First-principles data

We ran r²SCAN on a Ga atom (with a share of the trapped electrons; neighbours O at 1.95, 1.97, 2.09 and 2.24 Å; nearest metal Zn at 2.34 Å; 3.68 Å from the defect) at interstitial H (charge -1; as a hydroxyl; nearest metals Zn at 2.5 Å, Ga at 2.5 Å, Zn at 2.6 Å, Ga at 2.8 Å and Ga at 3.0 Å) in amorphous Ga-Zn oxide (Ga:Zn = 5:1) (remark: a learned potential made the glass; metals trap two of the electrons) and found that its increase in s-electron count within the atomic sphere relative to the same atom without the defect is 0.14.